TASK on r2SCAN geometries gives GaAlAs2 (P-4m2) with Mg on 12.5% of the Al sites (1.4×10²¹ cm⁻³) (ordered alloy, periodic array of neutral dopants, at the undoped r2SCAN lattice, no spin-orbit coupling) (remark: the same calculation in HSE06 missed its lab check) a hole optical effective mass of 0.546 m_e and a plasma energy E<sub>p</sub> without background dielectric screening of 1.86 eV.

optB88-vdW//rev-vdW-DF2 predicts that the reaction Ru(dmbd)(CO)3* → Ru(CH3C(CH2)C(CH2)CH2)(CO)3* + H* on Al-terminated RuAl(100) precovered with 16.1 H per nm² (1.61 nm² cell, dmbd: 2,3-dimethylbutadiene) (remark: the same calculation in rev-vdW-DF2 missed its lab check on clean surfaces' barriers) has a transition-state energy relative to the adsorbed reactant of 0.78 eV, an apparent activation barrier, referenced to the gas-phase reactant of -1.70 eV and an E<sub>TS</sub>(covered) − E<sub>TS</sub>(clean), both relative to the gas phase of -1.05 eV.

LAK on r2SCAN geometries predicts that an In atom (with a share of the trapped electrons; neighbours O at 2.11, 2.16, 2.36, 2.38 and 2.50 Å; nearest metal In at 2.90 Å; 2.1 Å from the defect) at an O vacancy (charge 0; the missing O was bonded to 3 In; nearest metals In at 1.7 Å, In at 2.1 Å, In at 2.5 Å, In at 3.1 Å and In at 3.1 Å) in amorphous oxide with a metal composition of In:Ga:Zn = 4:1:1 (remark: such values missed their lab check, which had only other elements; a learned potential made the glass; it may ionize in a larger cell) has a ¹¹⁵In nuclear quadrupole coupling constant (C_Q) of 233 MHz and an electric field gradient asymmetry parameter of 0.70.

r²SCAN predicts that an ordered alloy with chromium at a site fraction x = 1/16 on the copper sublattice of Cu (No. 225) (neutral Cu<sub>15</sub>Cr cell of space group Im-3m, uniaxial tension along [110], other stress components relaxed) has a dilatation at 1% applied strain in tension of 0.3 %, a dilatation at 2.5% applied strain in tension of 0.7 %, a dilatation at 5% applied strain in tension of 1.3 %, a dilatation at 6.2% applied strain in tension of 1.4 %, a dilatation at 7.5% applied strain in tension of 1.5 % and a dilatation at 8.1% applied strain in tension of 1.6 %.

harmonic transition-state theory on optB88-vdW//rev-vdW-DF2 predicts that CH<sub>3</sub>CH<sub>2</sub>OH(ads) → CH<sub>2</sub>CH<sub>2</sub>OH(ads) + H(ads) on Ru(0001) at a CH<sub>2</sub>CHCHCH<sub>2</sub> precoverage of 2.0 nm⁻² (1.02 nm² of surface per periodic cell) (remark: the same calculation in rev-vdW-DF2 missed its lab check on clean surfaces' barriers) has a log10(k<sub>f</sub>/s⁻¹) at 200 °C of 4.0, a log10(k<sub>f</sub>/s⁻¹) at 300 °C of 5.4, a log10(k<sub>f</sub>/s⁻¹) at 400 °C of 6.4 and a 300 °C reverse rate constant per site at unit coverages, log10(k/s⁻¹) of 5.3.

r2SCAN+rVV10 on rev-vdW-DF2 geometries gives an ordered monolayer of the carboxylic acid C9H18O2 (R-COOH → RCOO* + H*, R = octyl, H* on a surface anion) on uncoated AlN(10-10) substrate (remark: this kind of calculation missed its lab check) a molecular areal density of lowest energy per molecule (candidates 2.59, 3.24 and 4.32) of 3.24 molecules/nm².

PBEsol on HSE06 geometries gives a Ga–vacancy defect pair (Ga<sub>Mg</sub>–V<sub>O</sub>) in MgO (charge 0, spin 1/2, about C4v symmetry, nucleus: Mg with 5 O at 2.06 to 2.11 Å, 4.03 Å from the atom with the most spin) (remark: the isotropic part lacks core polarization) an isotropic part of the ²⁵Mg hyperfine tensor of -40.7 MHz and an anisotropic ²⁵Mg hyperfine coupling constant b (A∥ = a + 2b) of -2.17 MHz.

B3LYP-D4/C-PCM gives TS2 for aqueous Si–O hydrolysis of SiF<sub>3</sub>-OSiH<sub>3</sub> (SiO<sub>2</sub> cluster model) by H2O (1 further explicit water, in pure water, associative path; at this point: 2 H transfers) a Si–O(leaving group) distance of 1.731 Å and a magnitude of the imaginary wavenumber of 129 cm⁻¹.

finite-field PBEsol gives those unreacted O-H bonds that were held in place (3 per cell) around the step O-H* + O-HfCl3* → (O)2HfCl2* + HCl (earlier: HfCl4 binds at O-H and loses Cl as HCl) on ZrO<sub>2</sub>(-111) (monoclinic, hydroxylated, 4.5 bridging OH/nm²) (cell covering 1.3 square nanometres) (remark: not checked against measurements; each bond is taken as a local mode) a total stretching-mode intensity I<sub>IR</sub> before the reaction step (surface-normal field) of 38 km/mol.

HSE06 ΔSCF on r2SCAN geometries gives a Zn atom (neighbours O at 1.96, 1.99, 2.04 and 2.43 Å; H at 1.60 Å; nearest metal Ga at 2.91 Å; 1.6 Å from the defect) at an O vacancy holding one H (charge -1; as H on metal; the missing O was bonded to 2 In and 2 Zn; nearest metals Zn at 1.7 Å, Zn at 1.9 Å, In at 2.4 Å, Zn at 2.5 Å and Ga at 3.2 Å) in amorphous oxide with a metal composition of In:Ga:Zn = 3:1:1 (remark: not checked against measurements; a learned potential made the glass; it may ionize in a larger cell; metals trap two of the electrons, and in HSE06 such forms are almost never as stable as charge +1; includes a lasting rearrangement of the glass; without the cell's charged background, about 0.2 eV higher per unit of positive charge) a ΔE<sub>B</sub>(Zn 2p) with respect to the pristine-film Zn average of -0.06 eV.

r²SCAN gives one bromine atom introduced into the amorphous TiSi structure (averaged over cells, 50% occupancy of the most stable site in equilibrium with ideal Br<sub>2</sub> gas) (remark: not checked against measurements; a site's energy may be too low, if the glass itself settled; a most stable site has a host atom moved to another place, and a lower one may have been missed; a learned potential made the glass) a log₁₀(p/bar) of the gas at 25 °C of 23.2, a log₁₀(p/bar) of the gas at 100 °C of 20.5 and a log₁₀(p/bar) of the gas at 400 °C of 15.5.

binary-encounter-Bethe (BEB) theory on G0W0 levels//ωB97X-D3(BJ) gives gaseous WF5(NHMe) (name: pentafluoro(methylamido)tungsten) (remark: not checked against measurements) a Maxwellian EII rate coefficient at kT_e = 2 eV of 8.3e-17 m³/s, a Maxwellian EII rate coefficient at kT_e = 3 eV of 1e-15 m³/s, a Maxwellian EII rate coefficient at kT_e = 5 eV of 9.9e-15 m³/s and a Maxwellian EII rate coefficient at kT_e = 10 eV of 7.1e-14 m³/s.